Formula  Symmetry  Method  Band edge's slope at 300 K (valence edge at a fixed lattice) [meV/K]  Band edge's zero point shift (valence edge at a fixed lattice) [meV]  Band edge's shift at 300 K (valence edge at a fixed lattice) [meV]
CdP2  Pna2_1  r2SCAN meta-GGA  0.19  29  70